| Crystal | System | Method | Remark | Result |
|---|---|---|---|---|
| monoclinic hafnium(IV) oxide | manganese-on-hafnium substitution, net spin 4 μB at charge -1 and 5 μB at charge -2 | HSE06 hybrid DFT | other motions may carry the capture; the host also self-traps holes; such barriers missed their lab check, and real ones can be far lower | Marcus hole-capture barrier, q = -2 0.31 eV |
| amorphous SiO$_{2}$ with 4.1×10¹⁴ OH/cm² | aniline adsorbed, 1.45 nm² cell | transition-state theory on r2SCAN+rVV10 | not checked against measurements; one patch of a glass that a learned potential made; the slab has a lower form | activation energy for molecular desorption from the Arrhenius equation at 250 °C 1.03 eV; log10(ν$_{des}$ / s⁻¹) for desorption of the intact molecule at 250 °C 17.4; log10(k$_{des}$/s⁻¹) for molecular desorption at 150 °C 5.1; log10(k$_{des}$/s⁻¹) for molecular desorption at 250 °C 7.5; log10(k$_{des}$/s⁻¹) for molecular desorption at 350 °C 9.0; log10(k$_{des}$/s⁻¹) for molecular desorption at 450 °C 10.2 |